Calculated properties

a-InGaO (In:Ga = 3:1), Ga atom (neighbours O at 1.84, 1.89, 1.96 and 2.04 Å; H at 1.69 Å; nearest metal In at 3.15 Å; 1.69 Å from the defect) at interstitial H (charge -1; as H on metal; nearest metals Ga at 1.7 Å, In at 2.0 Å, Ga at 2.6 Å, In at 3.6 Å and Ga at 3.7 Å)
functional: DFT (r2SCAN)
remark: not checked against measurements; a learned potential made the glass; usually not the lowest form at this charge; without the cell's charged background, about 0.2 eV higher per unit of positive charge; with the core hole its sign may differ
initial-state Ga 1s binding-energy shift (relative to its element's mean in the defect-free film): -0.18 eV
initial-state Ga 1s binding-energy shift (relative to the same atom without the defect): -0.14 eV

a-In–Ga–Zn–O with cation ratio In:Ga:Zn = 1:1:2, Ga atom (bonded to 4 O; 3.19 Å from the defect) at an O vacancy holding one H (charge +1; as H on metal; the missing O was bonded to 2 Ga and 1 Zn; nearest metals Ga at 1.8 Å, Zn at 2.2 Å, Ga at 2.9 Å, Zn at 3.1 Å and Zn at 3.2 Å)
functional: DFT (r2SCAN)
remark: not checked against measurements; a learned potential made the glass; includes a lasting rearrangement of the glass; without the cell's charged background, about 0.2 eV higher per unit of positive charge; with the core hole its sign may differ
initial-state Ga 1s binding-energy shift (relative to its element's mean in the defect-free film): -0.12 eV
initial-state Ga 1s binding-energy shift (relative to the same atom without the defect): -0.05 eV

a-GaZnO (Ga:Zn = 1:1), Ga atom (bonded to 4 O; 3.05 Å from the defect) at an O vacancy holding two H (charge +2; as one H on metal and a hydroxyl; the missing O was bonded to 1 Ga and 2 Zn; nearest metals Ga at 1.7 Å, Zn at 2.1 Å, Zn at 2.1 Å, Zn at 2.9 Å and Zn at 3.8 Å)
functional: DFT (r2SCAN)
remark: not checked against measurements; a learned potential made the glass; without the cell's charged background, about 0.2 eV higher per unit of positive charge; with the core hole its sign may differ
initial-state Ga 1s binding-energy shift (relative to its element's mean in the defect-free film): -0.25 eV
initial-state Ga 1s binding-energy shift (relative to the same atom without the defect): 0.39 eV

a-In–Ga–Zn–O with cation ratio In:Ga:Zn = 3:2:1, Ga atom (bonded to 4 O; 3.99 Å from the defect) at an O vacancy (charge +2; the missing O was bonded to 2 In, 1 Ga and 1 Zn; nearest metals Ga at 2.0 Å, In at 2.1 Å, Zn at 2.2 Å, In at 2.2 Å and In at 3.4 Å)
functional: DFT (r2SCAN)
remark: not checked against measurements; a learned potential made the glass; without the cell's charged background, about 0.2 eV higher per unit of positive charge; with the core hole its sign may differ
initial-state Ga 1s binding-energy shift (relative to its element's mean in the defect-free film): -0.15 eV
initial-state Ga 1s binding-energy shift (relative to the same atom without the defect): -0.10 eV

a-In–Ga–Zn–O with cation ratio In:Ga:Zn = 3:1:2, Ga atom (neighbours O at 1.80, 1.89 and 1.90 Å; H at 1.60 Å; nearest metal Zn at 3.05 Å; 1.6 Å from the defect) at an O vacancy holding one H (charge -1; as H on metal; the missing O was bonded to 3 In and 1 Ga; nearest metals In at 2.0 Å, Ga at 2.1 Å, In at 2.2 Å, In at 2.2 Å and Zn at 3.3 Å)
functional: DFT (r2SCAN)
remark: not checked against measurements; a learned potential made the glass; it may ionize in a larger cell; metals trap two of the electrons, and in HSE06 such forms are almost never as stable as charge +1; without the cell's charged background, about 0.2 eV higher per unit of positive charge; with the core hole its sign may differ
initial-state Ga 1s binding-energy shift (relative to its element's mean in the defect-free film): 0.14 eV
initial-state Ga 1s binding-energy shift (relative to the same atom without the defect): 0.10 eV

a-InGaO (In:Ga = 1:1), Ga atom (bonded to 4 O; to 5 O without the defect; 2.23 Å from the defect) at an O vacancy (charge +2; the missing O was bonded to 1 In and 3 Ga; nearest metals Ga at 2.2 Å, Ga at 2.3 Å, Ga at 2.3 Å, In at 2.7 Å and Ga at 3.0 Å)
functional: DFT (r2SCAN)
remark: not checked against measurements; a learned potential made the glass; without the cell's charged background, about 0.2 eV higher per unit of positive charge; with the core hole its sign may differ
initial-state Ga 1s binding-energy shift (relative to its element's mean in the defect-free film): 0.51 eV
initial-state Ga 1s binding-energy shift (relative to the same atom without the defect): 0.48 eV

InGaZnO4 (amorphous, quench rate = 3 K/ps), Ga atom (bonded to 4 O; 3.64 Å from the defect) at an O vacancy (charge 0; the missing O was bonded to 1 In, 1 Ga and 1 Zn; nearest metals Ga at 1.6 Å, Zn at 1.6 Å, In at 1.9 Å, Ga at 3.5 Å and Ga at 3.6 Å)
functional: DFT (r2SCAN)
remark: not checked against measurements; a learned potential made the glass; with the core hole its sign may differ
initial-state Ga 1s binding-energy shift (relative to its element's mean in the defect-free film): -0.12 eV
initial-state Ga 1s binding-energy shift (relative to the same atom without the defect): -0.02 eV

a-InGaO (In:Ga = 1:2), Ga atom (bonded to 4 O and 1 H; to 5 O without the defect; 1.75 Å from the defect) at an O vacancy holding one H (charge -1; as H on metal; the missing O was bonded to 1 In and 3 Ga; nearest metals Ga at 1.7 Å, Ga at 1.9 Å, Ga at 2.2 Å, In at 2.5 Å and Ga at 3.4 Å)
functional: DFT (r2SCAN)
remark: not checked against measurements; a learned potential made the glass; it may ionize in a larger cell; metals trap two of the electrons, and in HSE06 such forms are almost never as stable as charge +1; without the cell's charged background, about 0.2 eV higher per unit of positive charge; with the core hole its sign may differ
initial-state Ga 1s binding-energy shift (relative to its element's mean in the defect-free film): 0.11 eV
initial-state Ga 1s binding-energy shift (relative to the same atom without the defect): 0.42 eV

a-In–Ga–Zn–O with cation ratio In:Ga:Zn = 2:3:1, Ga atom (bonded to 5 O; 3.71 Å from the defect) at interstitial H (charge -1; as H on metal; nearest metals Ga at 1.6 Å, In at 1.9 Å, Ga at 2.9 Å, In at 3.3 Å and Ga at 3.4 Å)
functional: DFT (r2SCAN)
remark: not checked against measurements; a learned potential made the glass; usually not the lowest form at this charge; includes a lasting rearrangement of the glass; without the cell's charged background, about 0.2 eV higher per unit of positive charge; with the core hole its sign may differ
initial-state Ga 1s binding-energy shift (relative to its element's mean in the defect-free film): -0.30 eV
initial-state Ga 1s binding-energy shift (relative to the same atom without the defect): 0.13 eV

a-GaZnO (Ga:Zn = 5:1), Ga atom (bonded to 4 O; 3.75 Å from the defect) at an O vacancy holding two H (charge 0; as two H on metals; the missing O was bonded to 3 Ga; nearest metals Ga at 1.8 Å, Ga at 2.1 Å, Ga at 2.2 Å, Ga at 3.1 Å and Zn at 3.4 Å)
functional: DFT (r2SCAN)
remark: not checked against measurements; a learned potential made the glass; with the core hole its sign may differ
initial-state Ga 1s binding-energy shift (relative to its element's mean in the defect-free film): 0.03 eV
initial-state Ga 1s binding-energy shift (relative to the same atom without the defect): 0.04 eV

amorphous In-Ga-Zn oxide (In:Ga:Zn = 3:1:1), Ga atom (bonded to 4 O; 3.79 Å from the defect) at an O vacancy with one H 2.9 Å away (charge -1; as H on metal; the missing O was bonded to 2 In, 1 Ga and 1 Zn; the metals nearest to the vacant site are Ga at 1.4 Å, In at 2.0 Å, In at 2.2 Å, Zn at 2.4 Å and Ga at 3.2 Å)
functional: DFT (r2SCAN)
remark: not checked against measurements; a learned potential made the glass; the structure isn't a minimum in HSE06; it may ionize in a larger cell; metals trap two of the electrons, and in HSE06 such forms are almost never as stable as charge +1; without the cell's charged background, about 0.2 eV higher per unit of positive charge; with the core hole its sign may differ
initial-state Ga 1s binding-energy shift (relative to its element's mean in the defect-free film): -0.28 eV
initial-state Ga 1s binding-energy shift (relative to the same atom without the defect): -0.14 eV

a-In–Ga–Zn–O with cation ratio In:Ga:Zn = 1:4:1, Ga atom (bonded to 4 O and 1 H; to 5 O without the defect; 1.82 Å from the defect) at an O vacancy holding one H (charge -1; as H on metal; the missing O was bonded to 1 In, 1 Ga and 1 Zn; nearest metals Zn at 2.2 Å, Ga at 2.2 Å, In at 2.5 Å, Ga at 2.8 Å and Zn at 3.1 Å)
functional: DFT (r2SCAN)
remark: not checked against measurements; a learned potential made the glass; it may ionize in a larger cell; metals trap two of the electrons, and in HSE06 such forms are almost never as stable as charge +1; without the cell's charged background, about 0.2 eV higher per unit of positive charge; with the core hole its sign may differ
initial-state Ga 1s binding-energy shift (relative to its element's mean in the defect-free film): 0.27 eV
initial-state Ga 1s binding-energy shift (relative to the same atom without the defect): 0.33 eV

amorphous In-Ga-Zn oxide (In:Ga:Zn = 1:2:1), Ga atom (bonded to 4 O; to 5 O without the defect; 2.50 Å from the defect) at an O vacancy holding two H (charge +2; as one H on metal and a hydroxyl; the missing O was bonded to 2 In, 1 Ga and 1 Zn; nearest metals Zn at 2.0 Å, In at 2.2 Å, In at 2.3 Å, Ga at 2.5 Å and In at 3.4 Å)
functional: DFT (r2SCAN)
remark: not checked against measurements; a learned potential made the glass; without the cell's charged background, about 0.2 eV higher per unit of positive charge; with the core hole its sign may differ
initial-state Ga 1s binding-energy shift (relative to its element's mean in the defect-free film): 0.00 eV
initial-state Ga 1s binding-energy shift (relative to the same atom without the defect): 0.18 eV

amorphous In-Ga-Zn oxide (In:Ga:Zn = 1:3:6), Ga atom (bonded to 4 O; 2.90 Å from the defect) at an O vacancy holding one H (charge -1; as H on metal; the missing O was bonded to 1 In, 1 Ga and 2 Zn; nearest metals Zn at 1.9 Å, Zn at 2.0 Å, Ga at 2.0 Å, In at 2.2 Å and Zn at 2.8 Å)
functional: DFT (r2SCAN)
remark: not checked against measurements; a learned potential made the glass; it may ionize in a larger cell; metals trap two of the electrons, and in HSE06 such forms are almost never as stable as charge +1; without the cell's charged background, about 0.2 eV higher per unit of positive charge; with the core hole its sign may differ
initial-state Ga 1s binding-energy shift (relative to its element's mean in the defect-free film): 0.26 eV
initial-state Ga 1s binding-energy shift (relative to the same atom without the defect): -0.02 eV

a-InGaO (In:Ga = 1:5), Ga atom (bonded to 5 O; 3.46 Å from the defect) at an O vacancy (charge +2; the missing O was bonded to 3 Ga; nearest metals Ga at 1.4 Å, Ga at 2.2 Å, Ga at 2.4 Å, Ga at 3.4 Å and Ga at 3.5 Å)
functional: DFT (r2SCAN)
remark: not checked against measurements; a learned potential made the glass; the structure isn't a minimum in HSE06; includes a lasting rearrangement of the glass; without the cell's charged background, about 0.2 eV higher per unit of positive charge; with the core hole its sign may differ
initial-state Ga 1s binding-energy shift (relative to its element's mean in the defect-free film): -0.14 eV
initial-state Ga 1s binding-energy shift (relative to the same atom without the defect): -0.11 eV

a-InGaO (In:Ga = 2:1), Ga atom (bonded to 4 O; 3.11 Å from the defect) at interstitial H (charge -1; as H on metal; nearest metals Ga at 1.5 Å, In at 2.5 Å, Ga at 2.6 Å, Ga at 3.1 Å and In at 3.4 Å)
functional: DFT (r2SCAN)
remark: not checked against measurements; a learned potential made the glass; usually not the lowest form at this charge; includes a lasting rearrangement of the glass; without the cell's charged background, about 0.2 eV higher per unit of positive charge; with the core hole its sign may differ
initial-state Ga 1s binding-energy shift (relative to its element's mean in the defect-free film): 0.02 eV
initial-state Ga 1s binding-energy shift (relative to the same atom without the defect): 0.26 eV

non-crystalline Ga2O3, Ga atom (bonded to 4 O; 3.58 Å from the defect) at interstitial H (charge +1; as a hydroxyl; nearest metals Ga at 2.4 Å, Ga at 2.5 Å, Ga at 2.7 Å, Ga at 3.0 Å and Ga at 3.5 Å)
functional: DFT (r2SCAN)
remark: not checked against measurements; a learned potential made the glass; includes a lasting rearrangement of the glass; without the cell's charged background, about 0.2 eV higher per unit of positive charge; with the core hole its sign may differ
initial-state Ga 1s binding-energy shift (relative to its element's mean in the defect-free film): -0.11 eV
initial-state Ga 1s binding-energy shift (relative to the same atom without the defect): 0.00 eV

amorphous Ga-Zn oxide (Ga:Zn = 2:1), Ga atom (bonded to 4 O; to 5 O without the defect; 2.21 Å from the defect) at an O vacancy holding one H (charge +1; as H on metal; the missing O was bonded to 2 Ga and 2 Zn; nearest metals Ga at 2.2 Å, Zn at 2.4 Å, Ga at 2.4 Å, Zn at 2.6 Å and Ga at 3.5 Å)
functional: DFT (r2SCAN)
remark: not checked against measurements; a learned potential made the glass; without the cell's charged background, about 0.2 eV higher per unit of positive charge; with the core hole its sign may differ
initial-state Ga 1s binding-energy shift (relative to its element's mean in the defect-free film): -0.20 eV
initial-state Ga 1s binding-energy shift (relative to the same atom without the defect): 0.20 eV

a-In–Ga–Zn–O with cation ratio In:Ga:Zn = 5:1:3, Ga atom (neighbours O at 1.79, 1.83, 1.83 and 1.87 Å; nearest metal Zn at 3.07 Å), pristine structure from quench run 5
functional: DFT (r2SCAN)
remark: not checked against measurements; a learned potential made the glass
initial-state Ga 1s binding-energy shift (relative to its element's mean in the defect-free film): -0.42 eV

a-In–Ga–Zn–O with cation ratio In:Ga:Zn = 2:1:3, Ga atom (bonded to 5 O; 2.71 Å from the defect) at interstitial H (charge +1; as a hydroxyl; nearest metals Zn at 2.4 Å, Zn at 2.5 Å, In at 2.5 Å, Ga at 2.7 Å and In at 2.7 Å)
functional: DFT (r2SCAN)
remark: not checked against measurements; a learned potential made the glass; includes a lasting rearrangement of the glass; without the cell's charged background, about 0.2 eV higher per unit of positive charge; with the core hole its sign may differ
initial-state Ga 1s binding-energy shift (relative to its element's mean in the defect-free film): 0.08 eV
initial-state Ga 1s binding-energy shift (relative to the same atom without the defect): 0.01 eV

a-In–Ga–Zn–O with cation ratio In:Ga:Zn = 2:1:1, Ga atom (with a share of the trapped electrons; neighbours O at 1.89, 1.94 and 2.01 Å; nearest metal Zn at 2.47 Å; 1.8 Å from the defect) at an O vacancy holding one H (charge -1; as H on metal; the missing O was bonded to 1 In, 1 Ga and 1 Zn; nearest metals Zn at 1.5 Å, Ga at 1.8 Å, In at 2.0 Å, Ga at 2.7 Å and Zn at 3.5 Å)
functional: DFT (r2SCAN)
remark: not checked against measurements; a learned potential made the glass; the structure isn't a minimum in HSE06; it may ionize in a larger cell; metals trap two of the electrons, and in HSE06 such forms are almost never as stable as charge +1; without the cell's charged background, about 0.2 eV higher per unit of positive charge; with the core hole its sign may differ
initial-state Ga 1s binding-energy shift (relative to its element's mean in the defect-free film): 0.34 eV
initial-state Ga 1s binding-energy shift (relative to the same atom without the defect): 0.17 eV